First-principles data

crystal	case	method	remark	result
a-In–Ga–Zn–O with cation ratio In:Ga:Zn = 5:1:6	Zn atom (bonded to 4 O at 1.90 to 2.07 Å), sample 7, generated by quenching, no defect introduced	r2SCAN meta-GGA	such values missed their lab check; a learned potential made the glass	C_Q(⁶⁷Zn) 32.9 MHz; EFG tensor asymmetry 0.59
amorphous ternary oxide containing indium and zinc in a mole ratio of 1 to 2	Zn atom (neighbours O at 1.96, 1.96 and 2.03 Å; H at 1.62 Å; nearest metal In at 2.80 Å; 1.62 Å from the defect) at an O vacancy holding one H (charge -1; as H on metal; the missing O was bonded to 2 In and 2 Zn; nearest metals In at 1.9 Å, Zn at 2.1 Å, Zn at 2.1 Å, In at 2.2 Å and Zn at 3.5 Å)	HSE06 on r²SCAN geometries	such values missed their lab check; a learned potential made the glass; it may ionize in a larger cell; metals trap two of the electrons, and in HSE06 such forms are almost never as stable as charge +1; the sign means little, as η is near 1	C_Q(⁶⁷Zn) -18.3 MHz; EFG tensor asymmetry 0.95
a-In–Ga–Zn–O with cation ratio In:Ga:Zn = 3:2:1	Zn atom (bonded to 4 O and 1 H; to 4 O without the defect; 1.77 Å from the defect) at an O vacancy holding one H (charge -1; as H on metal; the missing O was bonded to 1 In, 1 Ga and 2 Zn; nearest metals Ga at 1.8 Å, Zn at 2.1 Å, In at 2.4 Å, Zn at 2.7 Å and Ga at 3.2 Å)	HSE06 on r²SCAN geometries	such values missed their lab check; a learned potential made the glass; it may ionize in a larger cell; metals trap two of the electrons, and in HSE06 such forms are almost never as stable as charge +1	C_Q(⁶⁷Zn) -19.7 MHz
amorphous ternary oxide containing indium and zinc in a mole ratio of 1 to 1	Zn atom (bonded to 4 O; 2.95 Å from the defect) at an O vacancy with one H 3.6 Å away (charge -1; as H on metal; the missing O was bonded to 1 In and 3 Zn; the metals nearest to the vacant site are In at 2.0 Å, Zn at 2.1 Å, In at 2.4 Å, In at 2.6 Å and Zn at 3.1 Å)	HSE06 on r²SCAN geometries	such values missed their lab check; a learned potential made the glass; it may ionize in a larger cell; metals trap two of the electrons, and in HSE06 such forms are almost never as stable as charge +1	C_Q(⁶⁷Zn) -26.8 MHz
a-In–Ga–Zn–O with cation ratio In:Ga:Zn = 2:1:3	Zn atom (bonded to 4 O at 1.95 to 2.21 Å), sample 6, generated by quenching, no defect introduced	r2SCAN meta-GGA	such values missed their lab check; a learned potential made the glass	C_Q(⁶⁷Zn) 29.1 MHz; EFG tensor asymmetry 0.59
a-In–Ga–Zn–O with cation ratio In:Ga:Zn = 1:2:1	Zn atom (bonded to 4 O; to 5 O without the defect; 2.46 Å from the defect) at an O vacancy (charge +2; the missing O was bonded to 2 Ga and 2 Zn; nearest metals Ga at 2.1 Å, Zn at 2.2 Å, Zn at 2.5 Å, Ga at 2.6 Å and Ga at 3.4 Å)	r2SCAN meta-GGA	such values missed their lab check; a learned potential made the glass	C_Q(⁶⁷Zn) 20.9 MHz; EFG tensor asymmetry 0.22
a-InGaZnO4 (low density, 5.24 g/cc)	Zn atom (bonded to 5 O; to 4 O without the defect; 3.13 Å from the defect) at an O vacancy (charge 0; the missing O was bonded to 2 Ga and 1 Zn; nearest metals Ga at 1.3 Å, Ga at 1.5 Å, Zn at 3.1 Å, Ga at 3.9 Å and In at 3.9 Å)	r2SCAN meta-GGA	such values missed their lab check; a learned potential made the glass	C_Q(⁶⁷Zn) -25.1 MHz; EFG tensor asymmetry 0.67
amorphous ternary oxide containing gallium and zinc in a mole ratio of 2 to 1	Zn atom (bonded to 4 O at 1.94 to 2.02 Å), sample 4, generated by quenching, no defect introduced	r2SCAN meta-GGA	such values missed their lab check; a learned potential made the glass	C_Q(⁶⁷Zn) 18.8 MHz; EFG tensor asymmetry 0.57
a-In–Ga–Zn–O with cation ratio In:Ga:Zn = 1:1:2	Zn atom (bonded to 4 O; 2.59 Å from the defect) at interstitial H (charge +1; as a hydroxyl; nearest metals Ga at 2.5 Å, Zn at 2.6 Å, Ga at 2.7 Å, In at 2.7 Å and In at 2.8 Å)	LAK on r²SCAN geometries	such values missed their lab check; a learned potential made the glass; includes a lasting rearrangement of the glass	C_Q(⁶⁷Zn) -24.3 MHz
amorphous In-Zn oxide (In:Zn = 1:3)	Zn atom (neighbours O at 1.92, 1.97 and 2.27 Å; H at 1.59 Å; nearest metal Zn at 2.56 Å; 1.59 Å from the defect) at interstitial H (charge -1; as H on metal; nearest metals Zn at 1.6 Å, Zn at 1.7 Å, In at 3.0 Å, Zn at 3.0 Å and In at 3.1 Å)	HSE06 on r²SCAN geometries	such values missed their lab check; a learned potential made the glass; the structure isn't a minimum in HSE06; usually not the lowest form at this charge	C_Q(⁶⁷Zn) 45.3 MHz; EFG tensor asymmetry 0.75
a-In–Ga–Zn–O with cation ratio In:Ga:Zn = 2:1:2	Zn atom (bonded to 4 O; 3.76 Å from the defect) at an O vacancy (charge +2; the missing O was bonded to 2 In and 1 Ga; nearest metals Ga at 2.0 Å, In at 2.4 Å, In at 2.4 Å, Zn at 3.1 Å and Ga at 3.3 Å)	LAK on r²SCAN geometries	such values missed their lab check; a learned potential made the glass	C_Q(⁶⁷Zn) 26.0 MHz
a-In–Ga–Zn–O with cation ratio In:Ga:Zn = 2:3:1	Zn atom (bonded to 4 O at 1.92 to 2.01 Å), sample 6, generated by quenching, no defect introduced	r2SCAN meta-GGA	such values missed their lab check; a learned potential made the glass	C_Q(⁶⁷Zn) -17.9 MHz; EFG tensor asymmetry 0.75
amorphous ternary oxide containing gallium and zinc in a mole ratio of 1 to 5	Zn atom (bonded to 4 O; 3.52 Å from the defect) at an O vacancy (charge +2; the missing O was bonded to 1 Ga and 3 Zn; nearest metals Zn at 1.8 Å, Zn at 2.1 Å, Zn at 2.3 Å, Ga at 2.5 Å and Zn at 3.2 Å)	HSE06 on r²SCAN geometries	such values missed their lab check; a learned potential made the glass	C_Q(⁶⁷Zn) 22.5 MHz
amorphous ternary oxide containing indium and zinc in a mole ratio of 1 to 5	Zn atom (bonded to 5 O; 3.92 Å from the defect) at an O vacancy holding two H (charge 0; as two H on metals; the missing O was bonded to 2 In and 2 Zn; nearest metals Zn at 1.9 Å, In at 2.2 Å, In at 2.5 Å, Zn at 2.7 Å and Zn at 3.6 Å)	LAK on r²SCAN geometries	such values missed their lab check; a learned potential made the glass	C_Q(⁶⁷Zn) 7.5 MHz
a-In–Ga–Zn–O with cation ratio In:Ga:Zn = 1:1:4	Zn atom (bonded to 4 O; 3.47 Å from the defect) at an O vacancy holding one H (charge +1; as H on metal; the missing O was bonded to 2 Ga and 2 Zn; nearest metals Ga at 1.8 Å, Ga at 1.9 Å, Zn at 2.5 Å, Zn at 2.7 Å and Zn at 3.3 Å)	LAK on r²SCAN geometries	such values missed their lab check; a learned potential made the glass; includes a lasting rearrangement of the glass	C_Q(⁶⁷Zn) -6.9 MHz
a-In–Ga–Zn–O with cation ratio In:Ga:Zn = 4:2:3	Zn atom (bonded to 4 O; 3.75 Å from the defect) at interstitial H (charge -1; as H on metal; nearest metals Zn at 1.6 Å, In at 2.0 Å, Zn at 2.7 Å, Zn at 2.8 Å and Zn at 3.1 Å)	r2SCAN meta-GGA	such values missed their lab check; a learned potential made the glass; usually not the lowest form at this charge; includes a lasting rearrangement of the glass	C_Q(⁶⁷Zn) 15.2 MHz; EFG tensor asymmetry 0.75
a-In–Ga–Zn–O with cation ratio In:Ga:Zn = 1:3:6	Zn atom (bonded to 4 O at 1.92 to 2.00 Å) (the higher in coupling of 2 such), sample 6, generated by quenching, no defect introduced	r2SCAN meta-GGA	such values missed their lab check; a learned potential made the glass	C_Q(⁶⁷Zn) -13.5 MHz; EFG tensor asymmetry 0.05
amorphous ternary oxide containing gallium and zinc in a mole ratio of 1 to 1	Zn atom (bonded to 5 O; to 4 O without the defect; 3.59 Å from the defect) at interstitial H (charge -1; as a hydroxyl; nearest metals Zn at 2.4 Å, Ga at 2.5 Å, Ga at 2.6 Å, Zn at 2.7 Å and Ga at 3.0 Å)	LAK on r²SCAN geometries	such values missed their lab check; a learned potential made the glass; metals trap two of the electrons; includes a lasting rearrangement of the glass	C_Q(⁶⁷Zn) 29.6 MHz
a-In–Ga–Zn–O with cation ratio In:Ga:Zn = 1:3:2	Zn atom (bonded to 4 O; 3.23 Å from the defect) at interstitial H (charge -1; as a hydroxyl; nearest metals Zn at 2.6 Å, Zn at 2.7 Å, Ga at 2.7 Å, In at 2.8 Å and Ga at 2.9 Å)	r2SCAN meta-GGA	such values missed their lab check; a learned potential made the glass; metals trap two of the electrons, and in HSE06 such forms are almost never as stable as charge +1	C_Q(⁶⁷Zn) 13.4 MHz; EFG tensor asymmetry 0.81
a-In–Ga–Zn–O with cation ratio In:Ga:Zn = 4:1:1	Zn atom (neighbours O at 1.86, 1.91, 2.01 and 2.17 Å; nearest metal In at 3.10 Å; 3.87 Å from the defect) at interstitial H (charge +1; as a hydroxyl; nearest metals Ga at 2.7 Å, Ga at 2.7 Å, In at 2.8 Å, In at 2.8 Å and In at 3.0 Å)	r2SCAN meta-GGA	such values missed their lab check; a learned potential made the glass	C_Q(⁶⁷Zn) -26.5 MHz; EFG tensor asymmetry 0.74
amorphous ternary oxide containing gallium and zinc in a mole ratio of 1 to 2	Zn atom (bonded to 3 O; to 4 O without the defect; 2.29 Å from the defect) at an O vacancy holding one H (charge -1; as H on metal; the missing O was bonded to 4 Zn; nearest metals Zn at 1.7 Å, Zn at 2.0 Å, Zn at 2.3 Å, Zn at 2.7 Å and Zn at 3.3 Å)	LAK on r²SCAN geometries	such values missed their lab check; a learned potential made the glass; it may ionize in a larger cell; metals trap two of the electrons, and in HSE06 such forms are almost never as stable as charge +1; includes a lasting rearrangement of the glass	C_Q(⁶⁷Zn) 46.2 MHz
amorphous ternary oxide containing indium and zinc in a mole ratio of 2 to 1	Zn atom (bonded to 3 O; to 4 O without the defect; 1.82 Å from the defect) at an O vacancy (charge 0; the missing O was bonded to 3 In and 1 Zn; nearest metals In at 1.6 Å, Zn at 1.8 Å, In at 2.0 Å, In at 2.9 Å and In at 3.7 Å)	r2SCAN meta-GGA	such values missed their lab check; a learned potential made the glass; includes a lasting rearrangement of the glass	C_Q(⁶⁷Zn) 30.7 MHz; EFG tensor asymmetry 0.58
a-In–Ga–Zn–O with cation ratio In:Ga:Zn = 3:1:1	Zn atom (bonded to 4 O; 2.71 Å from the defect) at interstitial H (charge -1; as a hydroxyl; nearest metals Zn at 2.5 Å, Ga at 2.7 Å, In at 2.7 Å, Zn at 2.7 Å and In at 2.9 Å)	LAK on r²SCAN geometries	such values missed their lab check; a learned potential made the glass; it may ionize in a larger cell; metals trap two of the electrons, and in HSE06 such forms are almost never as stable as charge +1	C_Q(⁶⁷Zn) 20.0 MHz
a-In–Ga–Zn–O with cation ratio In:Ga:Zn = 3:1:2	Zn atom (bonded to 4 O; 3.17 Å from the defect) at an O vacancy holding one H (charge -1; as H on metal; the missing O was bonded to 1 In and 2 Zn; nearest metals Zn at 1.8 Å, Zn at 2.0 Å, In at 2.1 Å, In at 3.3 Å and Ga at 3.4 Å)	HSE06 on r²SCAN geometries	such values missed their lab check; a learned potential made the glass; it may ionize in a larger cell; metals trap two of the electrons, and in HSE06 such forms are almost never as stable as charge +1	C_Q(⁶⁷Zn) -32.2 MHz